Relaxed structures from a DFT study of C on Si's site next to C on Si's site in SiC (P63mc)

They can include metastable forms and reference structures, such as a clean host or a free molecule. Learned potentials proposed many of the starting structures, and made any amorphous part.

A periodic cell (C202Si198), relaxed in HSE06:
400
Lattice="15.3638 0 0 -7.6819 13.3055 0 0 0 20.1123" pbc="T T T"
Si 9.217 -0.001 -0.001
Si 1.536 2.659 -0.002
Si 10.754 2.661 -0.001
Si -3.073 5.324 -0.001
Si 0 5.321 0
Si 3.072 5.321 0.001
Si 6.144 5.323 -0.001
Si -1.538 7.985 0
Si 1.536 7.983 0.002
Si 4.61 7.984 0.001
Si -0.002 10.645 0
Si 3.073 10.644 0
Si 6.147 10.645 -0.002
C 0 0 1.884
C 3.072 -0.001 1.883
C 6.144 0 1.885
C 9.217 0 1.887
C 12.293 -0.001 1.887
C -1.535 2.66 1.887
C 1.536 2.659 1.888
C 4.608 2.66 1.886
C 7.68 2.66 1.886
C 10.754 2.661 1.886
C -3.073 5.323 1.887
C 0 5.321 1.889
C 3.073 5.32 1.891
C 6.145 5.322 1.889
C 9.218 5.324 1.886
C -4.61 7.985 1.885
C -1.538 7.985 1.89
C 1.536 7.983 1.889
C 4.611 7.984 1.891
C 7.683 7.985 1.886
C -6.145 10.645 1.883
C -3.074 10.645 1.884
C -0.002 10.645 1.89
C 3.074 10.644 1.889
C 6.147 10.646 1.888
Si 0.001 1.771 2.521
Si 3.073 1.772 2.518
Si 6.144 1.773 2.517
Si 9.217 1.774 2.515
Si 12.291 1.774 2.516
Si -1.537 4.434 2.517
Si 1.536 4.432 2.521
Si 4.61 4.432 2.521
Si 7.682 4.435 2.516
Si 10.754 4.436 2.515
Si -3.075 7.098 2.519
Si -0.001 7.096 2.518
Si 3.074 7.096 2.519
Si 6.148 7.097 2.521
Si 9.218 7.098 2.517
Si -4.609 9.758 2.515
Si -1.54 9.759 2.521
Si 1.536 9.758 2.518
Si 4.612 9.759 2.521
Si 7.683 9.758 2.518
Si -6.147 12.419 2.513
Si -3.074 12.417 2.515
Si -0.003 12.42 2.519
Si 3.073 12.419 2.517
Si 6.148 12.419 2.521
C 0.001 1.768 4.418
C 3.073 1.769 4.412
C 6.144 1.772 4.412
C 9.218 1.774 4.407
C 12.291 1.774 4.408
C -1.538 4.434 4.411
C 1.536 4.428 4.417
C 4.611 4.429 4.417
C 7.682 4.435 4.408
C 10.754 4.435 4.407
C -3.078 7.099 4.414
C -0.002 7.096 4.412
C 3.075 7.095 4.412
C 6.152 7.098 4.417
C 9.219 7.099 4.412
C -4.609 9.759 4.409
C -1.544 9.761 4.419
C 1.536 9.759 4.412
C 4.615 9.761 4.417
C 7.686 9.76 4.412
C -6.146 12.419 4.404
C -3.075 12.417 4.409
C -0.005 12.421 4.414
C 3.073 12.42 4.411
C 6.151 12.42 4.418
Si 6.137 0.001 5.04
Si 9.216 0.001 5.032
Si 12.293 0.001 5.033
Si 1.538 2.651 5.044
Si 4.608 2.651 5.043
Si 7.681 2.66 5.03
Si 10.754 2.661 5.029
Si 13.827 2.659 5.033
Si -0.001 5.319 5.033
Si 3.074 5.319 5.034
Si 6.148 5.321 5.035
Si 9.218 5.323 5.03
Si 12.289 5.323 5.032
Si -1.54 7.985 5.035
Si 1.536 7.983 5.032
Si 4.612 7.984 5.034
Si 7.69 7.989 5.043
Si 10.749 7.99 5.04
Si -6.141 10.649 5.029
Si -0.003 10.646 5.035
Si 3.075 10.646 5.033
Si 6.155 10.648 5.043
Si -3.084 10.651 5.048
Si -4.612 13.299 5.029
Si -7.674 13.301 5.05
C 6.128 0.001 6.934
C 9.214 0.002 6.919
C 12.296 0.001 6.919
C 1.541 2.642 6.938
C 4.604 2.64 6.939
C 7.68 2.659 6.915
C 10.754 2.661 6.915
C 13.829 2.656 6.919
C 0 5.316 6.921
C 3.074 5.318 6.92
C 6.149 5.32 6.924
C 9.218 5.325 6.915
C 12.287 5.325 6.919
C -4.619 7.998 6.934
C -1.541 7.986 6.921
C 1.537 7.983 6.918
C 4.613 7.984 6.92
C 7.697 7.998 6.939
C -0.005 10.646 6.921
C 3.078 10.647 6.921
C 6.164 10.65 6.938
C -6.135 10.657 6.907
C -3.095 10.657 6.947
C -4.615 13.29 6.907
C -7.664 13.295 6.952
Si 7.669 0.886 7.546
Si 10.755 0.887 7.544
Si 13.841 0.879 7.55
Si 0.005 3.536 7.548
Si 6.141 3.538 7.548
Si 9.216 3.549 7.543
Si 12.291 3.547 7.544
Si -1.538 6.209 7.546
Si 1.537 6.207 7.546
Si 4.611 6.208 7.546
Si 7.688 6.218 7.548
Si 10.749 6.221 7.546
Si -0.001 8.871 7.546
Si 3.075 8.871 7.546
Si 1.536 11.533 7.546
Si 4.621 11.533 7.548
Si 1.572 0.861 7.588
Si 4.566 0.853 7.581
Si 3.073 3.543 7.553
Si -3.078 8.879 7.554
Si 6.149 8.873 7.553
Si 9.226 8.925 7.581
Si -1.547 11.531 7.554
Si 7.722 11.513 7.588
Si -4.646 11.552 7.602
C 7.638 0.881 9.437
C 10.757 0.884 9.436
C 13.882 0.856 9.438
C 0.021 3.512 9.437
C 3.072 3.547 9.441
C 6.123 3.517 9.438
C 12.295 3.547 9.436
C 9.213 3.551 9.435
C -1.535 6.208 9.437
C 1.538 6.206 9.436
C 4.61 6.209 9.436
C 7.698 6.244 9.438
C 10.737 6.25 9.437
C -3.08 8.898 9.441
C 0 8.87 9.436
C 3.076 8.871 9.436
C 6.146 8.872 9.441
C -1.565 11.524 9.441
C 1.538 11.531 9.437
C 4.651 11.531 9.437
C 4.406 0.742 9.506
C 1.712 0.776 9.517
C 9.242 9.118 9.505
C 7.866 11.435 9.517
C -4.765 11.621 9.558
Si 9.203 -0.001 10.055
Si -1.523 2.645 10.056
Si 1.572 2.616 10.066
Si 4.564 2.605 10.062
Si 7.672 2.656 10.056
Si 10.754 2.662 10.056
Si -3.08 5.336 10.055
Si 0.007 5.307 10.055
Si 3.075 5.319 10.058
Si 6.145 5.323 10.055
Si 9.218 5.333 10.056
Si -4.623 8.05 10.063
Si -1.541 7.993 10.056
Si 1.537 7.983 10.056
Si 4.613 7.983 10.058
Si 7.708 8.05 10.061
Si -0.011 10.643 10.056
Si 3.089 10.646 10.055
Si 6.203 10.636 10.066
C -6.137 10.711 10.08
Si -3.132 10.678 10.069
Si -7.599 13.257 10.073
C -4.663 13.264 10.08
Si -1.601 13.284 10.063
Si 4.63 13.302 10.056
C -6.147 10.657 11.724
C -4.621 13.3 11.724
C 9.214 0.001 11.94
C 12.292 0.001 11.94
C 15.359 0.003 11.941
C 1.535 2.662 11.941
C 4.606 2.657 11.938
C 7.68 2.661 11.941
C 10.753 2.662 11.941
C 13.827 2.66 11.94
C -3.076 5.325 11.94
C 0 5.319 11.94
C 3.073 5.322 11.941
C 6.146 5.322 11.939
C 9.218 5.324 11.941
C -4.61 7.987 11.939
C -1.537 7.984 11.94
C 1.537 7.983 11.941
C 4.609 7.983 11.941
C 7.684 7.988 11.938
C -3.072 10.644 11.938
C -0.001 10.644 11.94
C 3.075 10.645 11.94
C 6.144 10.645 11.941
C -1.54 13.304 11.939
Si 3.068 1.75 12.514
Si -4.628 9.772 12.511
Si 7.7 9.773 12.514
Si -6.134 12.412 12.471
Si -3.095 12.427 12.511
Si 0 1.773 12.565
Si 6.143 1.772 12.564
Si 9.216 1.774 12.569
Si 12.29 1.775 12.569
Si -1.538 4.435 12.566
Si 1.538 4.434 12.568
Si 4.608 4.432 12.564
Si 7.682 4.435 12.568
Si 10.753 4.437 12.569
Si -3.074 7.101 12.567
Si -0.001 7.095 12.567
Si 3.073 7.096 12.57
Si 6.147 7.099 12.564
Si 9.219 7.099 12.564
Si -1.538 9.758 12.565
Si 1.537 9.758 12.567
Si 4.611 9.757 12.568
Si -0.005 12.417 12.567
Si 3.072 12.42 12.566
Si 6.146 12.419 12.565
C 3.07 1.755 14.422
C -4.625 9.766 14.418
C 7.697 9.769 14.423
C -6.133 12.411 14.393
C -3.088 12.428 14.418
C -0.002 1.774 14.454
C 6.146 1.775 14.454
C 9.217 1.774 14.461
C 12.29 1.775 14.46
C -1.538 4.436 14.459
C 1.537 4.433 14.459
C 4.608 4.433 14.456
C 7.681 4.435 14.46
C 10.754 4.436 14.461
C -3.074 7.099 14.458
C -0.001 7.096 14.459
C 3.073 7.096 14.461
C 6.147 7.098 14.456
C 9.218 7.095 14.454
C -1.54 9.759 14.456
C 1.536 9.758 14.459
C 4.611 9.757 14.459
C -0.003 12.418 14.458
C 3.072 12.419 14.459
C 6.144 12.42 14.454
Si 6.137 0 15.064
Si 9.216 0 15.081
Si 12.291 0 15.079
Si -1.537 2.661 15.079
Si 1.539 2.654 15.066
Si 4.604 2.654 15.065
Si 7.681 2.661 15.08
Si 10.754 2.661 15.082
Si -3.074 5.324 15.081
Si 0 5.321 15.081
Si 3.073 5.321 15.081
Si 6.145 5.323 15.079
Si 9.217 5.323 15.08
Si -4.613 7.99 15.064
Si -1.538 7.985 15.079
Si 1.536 7.983 15.082
Si 4.61 7.984 15.081
Si 7.685 7.991 15.065
Si -0.002 10.645 15.079
Si 3.073 10.645 15.081
Si 6.152 10.645 15.066
Si -6.143 10.651 15.058
Si -3.084 10.651 15.05
Si -7.674 13.301 15.053
Si -4.614 13.299 15.058
C -6.146 10.649 16.95
C -3.078 10.647 16.946
C -7.676 13.302 16.948
C -4.613 13.303 16.95
C 9.217 -0.001 16.967
C 12.291 -0.001 16.966
C -1.536 2.661 16.966
C 1.539 2.659 16.957
C 4.604 2.659 16.956
C 7.68 2.661 16.966
C 10.754 2.661 16.969
C -3.073 5.323 16.967
C 0 5.322 16.968
C 3.072 5.322 16.968
C 6.144 5.323 16.966
C 9.217 5.324 16.966
C -4.61 7.989 16.955
C -1.537 7.984 16.966
C 1.536 7.983 16.969
C 4.609 7.983 16.968
C 7.681 7.988 16.956
C -0.001 10.644 16.966
C 3.073 10.644 16.968
C 6.149 10.643 16.957
C -1.542 13.303 16.955
Si 1.537 0.885 17.587
Si 4.605 0.885 17.586
Si 7.678 0.885 17.592
Si 10.754 0.886 17.597
Si 13.831 0.885 17.588
Si 0.002 3.547 17.593
Si 3.072 3.547 17.593
Si 6.142 3.547 17.592
Si 9.217 3.549 17.596
Si 12.291 3.548 17.597
Si -1.536 6.21 17.597
Si 1.536 6.209 17.598
Si 4.608 6.21 17.598
Si 7.681 6.213 17.592
Si 10.754 6.213 17.592
Si -3.074 8.874 17.587
Si -0.001 8.871 17.597
Si 3.073 8.87 17.598
Si 6.146 8.872 17.593
Si 9.218 8.875 17.586
Si -4.611 11.532 17.585
Si -1.54 11.531 17.587
Si 1.535 11.531 17.597
Si 4.611 11.53 17.593
Si 7.683 11.532 17.587
C 1.536 0.886 19.483
C 4.607 0.886 19.482
C 7.68 0.886 19.486
C 10.755 0.886 19.49
C 13.829 0.886 19.484
C 0.001 3.547 19.487
C 3.072 3.547 19.488
C 6.143 3.548 19.487
C 9.217 3.549 19.489
C 12.292 3.548 19.49
C -1.536 6.21 19.491
C 1.537 6.209 19.492
C 4.608 6.21 19.491
C 7.681 6.211 19.487
C 10.754 6.212 19.486
C -3.073 8.872 19.483
C 0 8.87 19.491
C 3.073 8.87 19.492
C 6.146 8.871 19.488
C 9.218 8.872 19.482
C -4.61 11.532 19.481
C -1.539 11.531 19.483
C 1.536 11.53 19.491
C 4.61 11.53 19.487
C 7.682 11.532 19.483
Si 0 0 20.108
Si 3.072 -0.001 20.107
Si 6.143 -0.001 20.108
Si 12.293 -0.001 20.11
Si -1.535 2.66 20.11
Si 4.608 2.66 20.11
Si 7.68 2.66 20.11
Si 9.218 5.324 20.11
Si -4.61 7.986 20.108
Si 7.682 7.985 20.11
Si -6.146 10.645 20.107
Si -3.074 10.645 20.108

A periodic cell (C202Si198, charge +2), relaxed in DD-r2SCAN (15.1% exact exchange):
400
Lattice="15.3472 0 0 -7.6736 13.291 0 0 0 20.0951" pbc="T T T"
Si 9.206 -0.001 0.002
Si 12.278 -0.001 0
Si -1.533 2.656 0
Si 1.536 2.656 0.003
Si 4.602 2.656 0.002
Si 7.671 2.657 0
Si 10.743 2.657 0.001
Si -3.069 5.316 -0.002
Si 0.002 5.316 0.002
Si 3.07 5.317 0.004
Si 6.138 5.317 0
Si 1.535 7.976 0.002
Si 4.605 7.977 0.001
Si -0.003 10.634 0
Si 3.068 10.634 0.001
Si -1.538 13.289 -0.002
C -1.533 2.653 1.888
C 1.537 2.65 1.893
C 4.601 2.651 1.892
C 7.67 2.653 1.887
C 10.742 2.654 1.886
C 0.002 5.311 1.888
C 3.07 5.312 1.891
C 6.137 5.312 1.887
C 9.207 5.312 1.882
C 12.278 5.312 1.884
C -1.535 7.971 1.885
C 1.535 7.974 1.888
C 4.605 7.974 1.888
C 7.672 7.969 1.876
C 10.742 7.97 1.877
C -3.071 10.629 1.881
C -0.004 10.632 1.889
C 3.067 10.632 1.889
C 6.135 10.635 1.881
C 9.205 10.63 1.878
C -4.604 13.285 1.884
C -1.54 13.287 1.888
C 1.53 13.288 1.89
C 4.605 13.288 1.888
C 7.673 13.289 1.883
Si 0.001 1.766 2.518
Si 3.069 1.76 2.521
Si 6.136 1.766 2.517
Si 9.207 1.769 2.513
Si 12.278 1.769 2.514
Si -1.534 4.426 2.513
Si 1.537 4.423 2.517
Si 4.604 4.423 2.517
Si 7.673 4.425 2.511
Si 10.743 4.426 2.51
Si -3.07 7.084 2.508
Si 0.001 7.084 2.511
Si 3.07 7.087 2.514
Si 6.138 7.085 2.51
Si 9.207 7.084 2.504
Si -4.605 9.74 2.499
Si -1.538 9.742 2.513
Si 1.532 9.746 2.515
Si 4.603 9.748 2.514
Si 7.664 9.74 2.495
Si -6.142 12.404 2.503
Si -3.072 12.397 2.513
Si -0.006 12.403 2.519
Si 3.067 12.404 2.516
Si 6.141 12.404 2.516
C 3.07 1.745 4.429
C 0.004 1.761 4.42
C 6.134 1.762 4.415
C 9.206 1.768 4.406
C 12.279 1.769 4.407
C -1.532 4.422 4.407
C 1.54 4.415 4.415
C 4.604 4.416 4.416
C 7.672 4.422 4.405
C 10.743 4.425 4.403
C -3.07 7.081 4.403
C 0.004 7.079 4.404
C 3.071 7.085 4.407
C 6.138 7.081 4.407
C 9.206 7.081 4.4
C -4.612 9.735 4.391
C -1.542 9.738 4.411
C 1.529 9.746 4.411
C 4.603 9.749 4.412
C 7.657 9.734 4.382
C -6.144 12.398 4.397
C -3.075 12.388 4.416
C -0.012 12.404 4.42
C 3.067 12.405 4.411
C 6.145 12.405 4.42
Si 12.277 0 5.028
Si 1.539 2.641 5.037
Si 4.602 2.641 5.037
Si 7.672 2.651 5.024
Si 10.742 2.653 5.022
Si 13.813 2.651 5.027
Si 0.005 5.306 5.023
Si 3.072 5.312 5.025
Si 6.14 5.308 5.024
Si 9.208 5.308 5.017
Si 12.279 5.308 5.021
Si -1.531 7.961 5.018
Si 1.535 7.971 5.023
Si 4.605 7.974 5.022
Si 7.674 7.969 5.013
Si 10.741 7.964 5.012
Si -3.082 10.614 5.024
Si -0.01 10.629 5.03
Si 3.065 10.634 5.027
Si 6.14 10.632 5.027
Si 9.187 10.619 4.967
Si -7.663 13.285 5.045
Si -4.61 13.255 5.036
Si -1.551 13.286 5.041
Si 1.529 13.29 5.029
C 9.162 10.605 6.824
C 9.195 -0.001 6.918
C 12.284 0 6.917
C -1.527 2.647 6.916
C 1.551 2.632 6.938
C 4.592 2.631 6.939
C 7.667 2.649 6.913
C 10.742 2.652 6.91
C 0.012 5.299 6.912
C 3.075 5.316 6.913
C 6.141 5.309 6.916
C 9.209 5.307 6.906
C 12.28 5.307 6.911
C -1.523 7.952 6.904
C 1.538 7.973 6.91
C 4.61 7.977 6.912
C 7.68 7.973 6.917
C 10.74 7.964 6.91
C -3.099 10.597 6.93
C -0.023 10.631 6.921
C 3.065 10.636 6.916
C 6.148 10.637 6.928
C -4.618 13.209 6.963
C -7.644 13.28 6.969
C -1.573 13.286 6.952
Si 7.653 0.879 7.545
Si 10.74 0.882 7.538
Si 13.826 0.877 7.546
Si 0.009 3.527 7.537
Si 6.137 3.533 7.535
Si 9.206 3.535 7.534
Si 12.28 3.533 7.536
Si 3.073 3.552 7.542
Si -1.524 6.181 7.533
Si 1.539 6.202 7.536
Si 4.61 6.206 7.534
Si 7.682 6.2 7.526
Si 10.742 6.191 7.529
Si -3.053 8.818 7.531
Si 0.002 8.854 7.535
Si 3.072 8.863 7.535
Si 6.143 8.863 7.531
Si 9.214 8.884 7.491
Si -4.689 11.396 7.521
Si -1.573 11.505 7.545
Si 1.52 11.518 7.538
Si 4.605 11.521 7.538
Si 1.588 0.865 7.583
Si 4.542 0.857 7.58
Si 7.701 11.492 7.56
C 7.611 0.876 9.435
C 10.742 0.881 9.43
C 13.882 0.856 9.436
C 0.024 3.512 9.43
C 6.14 3.545 9.429
C 9.204 3.541 9.427
C 12.287 3.53 9.428
C 3.077 3.572 9.436
C -1.512 6.168 9.426
C 1.543 6.209 9.429
C 4.619 6.219 9.427
C 10.738 6.212 9.422
C 7.712 6.251 9.421
C -3.005 8.777 9.422
C 0.012 8.86 9.427
C 3.086 8.87 9.427
C 6.169 8.881 9.424
C 9.377 9.121 9.408
C -4.96 10.81 9.409
C -1.647 11.505 9.435
C 1.509 11.52 9.429
C 4.63 11.524 9.429
C 1.768 0.813 9.545
C 4.385 0.825 9.542
C 7.836 11.436 9.51
Si -3.059 5.309 10.049
Si 3.07 10.64 10.05
Si 12.296 -0.001 10.053
Si -1.52 2.643 10.056
Si 1.567 2.702 10.082
Si 4.59 2.715 10.079
Si 7.67 2.653 10.055
Si 10.744 2.654 10.051
Si 0.021 5.304 10.054
Si 3.079 5.348 10.055
Si 6.149 5.344 10.052
Si 9.22 5.315 10.051
Si -1.486 7.933 10.053
Si -4.55 7.978 10.058
Si 1.549 7.984 10.05
Si 4.617 7.988 10.052
Si 7.676 8.022 10.061
Si -3.129 10.502 10.077
Si -0.034 10.628 10.051
Si 6.167 10.641 10.066
C 9.113 10.713 10.136
Si -7.586 13.262 10.092
Si -1.608 13.273 10.082
Si 1.513 13.29 10.052
C 3.077 0.458 10.216
C 3.074 0.06 11.679
C 9.184 10.657 11.733
C -0.009 0.022 11.939
C 6.143 0.011 11.937
C 9.203 0.007 11.932
C 12.278 0.01 11.932
C -1.532 2.666 11.933
C 1.538 2.68 11.941
C 4.614 2.684 11.939
C 7.676 2.666 11.933
C 10.744 2.663 11.932
C -3.066 5.321 11.929
C 0.007 5.322 11.934
C 3.078 5.332 11.935
C 6.153 5.335 11.929
C 9.214 5.323 11.929
C -4.596 7.98 11.923
C -1.525 7.975 11.932
C 1.541 7.983 11.932
C 4.614 7.989 11.929
C 7.7 8.003 11.915
C -3.088 10.635 11.923
C -0.012 10.639 11.928
C 3.066 10.643 11.93
C 6.131 10.647 11.933
Si -4.629 9.757 12.512
Si 7.671 9.778 12.528
Si -6.141 12.434 12.457
Si -3.068 12.428 12.494
Si -0.005 1.793 12.57
Si 3.075 1.835 12.556
Si 6.15 1.786 12.569
Si 9.211 1.778 12.566
Si 12.277 1.78 12.566
Si -1.532 4.439 12.565
Si 7.682 4.439 12.565
Si 10.748 4.434 12.564
Si 1.539 4.458 12.576
Si 4.615 4.462 12.573
Si -3.059 7.091 12.563
Si 0.009 7.095 12.569
Si 3.076 7.105 12.567
Si 6.146 7.107 12.557
Si 9.221 7.091 12.557
Si -1.535 9.747 12.562
Si 1.532 9.755 12.561
Si 4.598 9.759 12.564
Si 0.004 12.408 12.565
Si 3.067 12.414 12.562
Si 6.129 12.416 12.566
C 0.003 1.783 14.447
C 3.072 1.772 14.428
C 6.141 1.782 14.447
C 7.676 4.437 14.449
C 10.746 4.436 14.45
C -3.068 7.096 14.446
C 6.147 7.103 14.441
C 9.21 7.094 14.439
C -4.624 9.758 14.404
C -1.541 9.754 14.443
C 1.532 9.755 14.448
C 4.605 9.756 14.448
C 7.685 9.766 14.416
C -6.118 12.412 14.368
C -3.087 12.422 14.392
C -0.003 12.41 14.447
C 3.069 12.413 14.448
C 6.14 12.415 14.445
C 9.209 1.778 14.451
C 12.279 1.779 14.451
C -1.532 4.438 14.45
C 1.54 4.441 14.455
C 4.609 4.443 14.452
C 0.004 7.095 14.453
C 3.074 7.099 14.452
Si 0.008 0.006 15.046
Si 3.07 0.003 15.049
Si -6.136 10.647 15.046
Si -3.082 10.643 15.039
Si 6.134 0.007 15.056
Si 9.208 0.006 15.075
Si 12.277 0.008 15.074
Si -1.536 2.667 15.076
Si 1.534 2.668 15.071
Si 4.612 2.668 15.07
Si 7.678 2.666 15.076
Si 10.744 2.664 15.076
Si -3.068 5.322 15.074
Si 0.001 5.325 15.079
Si 3.074 5.329 15.081
Si 6.146 5.328 15.075
Si 9.212 5.322 15.072
Si -4.606 7.983 15.057
Si -1.534 7.98 15.073
Si 1.537 7.983 15.077
Si 4.608 7.985 15.074
Si 7.682 7.988 15.06
Si -0.003 10.638 15.072
Si 3.068 10.641 15.074
Si 6.141 10.643 15.063
C 0.009 0.001 16.933
C 3.067 0.004 16.932
C 6.132 0.001 16.94
C 4.602 2.662 16.949
C -4.604 7.984 16.94
C 7.675 7.984 16.943
C -6.139 10.644 16.93
C -3.075 10.641 16.928
C 6.141 10.637 16.945
C 9.207 0.003 16.955
C 12.278 0.004 16.953
C -1.532 2.662 16.955
C 1.539 2.662 16.95
C 7.673 2.662 16.955
C 10.744 2.662 16.957
C -3.068 5.321 16.954
C 0.002 5.32 16.959
C 3.072 5.322 16.959
C 6.14 5.323 16.954
C 9.209 5.322 16.952
C -1.534 7.979 16.953
C 1.536 7.979 16.957
C 4.607 7.98 16.954
C -0.002 10.636 16.952
C 3.069 10.637 16.954
Si 1.536 0.889 17.576
Si 4.602 0.889 17.576
Si 7.67 0.887 17.581
Si 10.743 0.889 17.587
Si 13.816 0.888 17.577
Si 0.002 3.548 17.586
Si 3.07 3.549 17.586
Si 6.139 3.549 17.584
Si 9.209 3.548 17.586
Si 12.278 3.547 17.586
Si -1.534 6.206 17.586
Si 1.536 6.207 17.589
Si 4.606 6.208 17.588
Si 7.676 6.209 17.58
Si 10.744 6.208 17.579
Si -3.07 8.867 17.573
Si 0 8.865 17.586
Si 3.071 8.865 17.586
Si 6.14 8.866 17.58
Si 9.209 8.869 17.571
Si -4.605 11.524 17.57
Si -1.538 11.521 17.574
Si 1.533 11.522 17.586
Si 4.604 11.522 17.581
Si 7.675 11.524 17.573
C 1.536 0.885 19.468
C 4.602 0.886 19.468
C 7.67 0.885 19.472
C 10.742 0.885 19.476
C 13.814 0.885 19.468
C 0.003 3.543 19.476
C 3.069 3.544 19.476
C 6.136 3.544 19.474
C 9.207 3.544 19.474
C 12.279 3.543 19.475
C -1.533 6.203 19.475
C 1.536 6.204 19.478
C 4.604 6.204 19.477
C 7.673 6.203 19.469
C 10.743 6.204 19.468
C -3.07 8.863 19.465
C 0 8.862 19.475
C 3.07 8.862 19.476
C 6.139 8.863 19.47
C 9.208 8.864 19.462
C -4.605 11.52 19.462
C -1.538 11.519 19.467
C 1.533 11.519 19.475
C 4.603 11.52 19.471
C 7.673 11.521 19.464
Si 0 0 20.09
Si 3.069 -0.001 20.09
Si 9.208 5.317 20.091
Si -4.604 7.975 20.085
Si -1.535 7.976 20.093
Si 7.674 7.975 20.087
Si -6.14 10.634 20.085
Si -3.071 10.633 20.088
Si 6.137 10.636 20.09
